First-principles data

## PtCuF4 (Immm), +3% uniaxial strain along [100]
r2SCAN-L results
net magnetization: 0.11 μB per atom

## Ca3Ga4Si2 (C2/m), uniaxially strained by +2% along [100], zero transverse strain
GAM results
DOS within ~0.2 eV of E_F: 0.319 states/eV per atom

## Hf3S4Te4V (P3m1), +2.4% [11-20]/[0001] shear strain
DFT-LDA results
net magnetization: 0.10 μB per atom

## ordered Ga0.8Al0.2As0.6Sb0.4 (Imm2)
r2SCAN0 results
theoretical energy band gap: 1.76 eV

## Ag5F2O4P (Amm2), -1.5% [100] uniaxial strain
GGA-PBEsol results
strain energy E_s: 0.683 meV per atom
longitudinal stress in uniaxial tension (+) or compression (−): -1.096 GPa

## MnS3Se3Ti2 (Cm)
GGA-PBEsol results
remark: doubtful: it includes the strain energy of another functional's geometry
E_f: -0.99 eV/atom

## TlSe-type In0.5Ga0.5Se, at p = 1 GPa
r²SCAN results
volume: 25.3 A^3/atom

## lithium cyanide (Pnma)
r²SCAN results
remark: doubtful: it relaxed to a cell whose proportions differ from the given one's by over 8%
average electron effective mass: 1.05 m_0

## Cs2NiRhS4 (P2/c), -1% uniaxial strain along [010]
r²SCAN results
longest Cs–neighbour distance in the first coordination sphere: 3.711 angstrom
mean lateral strain ε_lat: 0.244 %

## Mo2Se6W (P-6m2), (0001) in-plane biaxial strain of +3%
r²SCAN results
hole eff. mass (directional harmonic avg.): 0.901 m_0

## BaCd3O4 (Cmmm)
GGA-PBEsol results
DOS within ~0.2 eV of E_F: 0.147 states/eV per atom

## MgIn2GaSn2 (Ibam)
PET-OMat-S (machine-learned potential) results
volume: 26.5 A^3/atom